Simulation summary

With DFT (r2SCAN), we obtain for TiSiAs [P4/nmm] a net magnetic moment μ of 0.00 μB/atom.